crystal & symmetry & method & E_form [eV atom⁻¹] \\
\hline
ordered In₀.₄Ga₀.₄Al₀.₂Sb & No. 119 & DFT-PBEsol & -0.08 \\